When a (11-20) slab of ordered Cs0.5Rb0.5F (R-3m, no. 166) (8.4 Å thick) is calculated with WC, the ionization energy is 4.89 eV. When a (110) slab of B1 lithium fluoride (10.1 Å thick) is calculated with HSE06@PBE, the calculated band gap is 8.04 eV. As measured, bulk LiF (NaCl structure, Fm-3m) has a band gap of 13.6 eV.